First-principles data

PET-OMat-S (machine-learned potential) run on orthorhombic LiGaSe2 (lithium selenogallate) [Pccm], Pccm atomic arrangement with 50% mixed pairs (remark: doubtful: it includes the strain energy of another functional's geometry) finished: energy relative to the Ibam ordering = 8.052 meV/atom